Simulation summary

At the HSE level, ScAl2GaO6 in #146 (remark: doubtful: it includes the strain energy of another functional's geometry) shows a ΔE_mix vs. R3 Sc3GaO6 and R3 Al3GaO6 of 27.46 meV per atom.